Calculated properties

formula	space group	system	method	remark	⁶⁷Zn quadrupolar coupling constant C_Q [MHz]
wurtzite zinc oxide	P63mc	nitrogen replacing oxygen (N_O), charge +1, spin 1, about C1 symmetry, nucleus: Zn with 3 O at 1.93 to 1.96 Å and 1 N at 2.01 Å, 2.01 Å from the atom with the most spin, mean of 2 alike	r2SCAN on HSE06 geometries	this charge is never the stable one; the sign means little, as η is near 1	7.66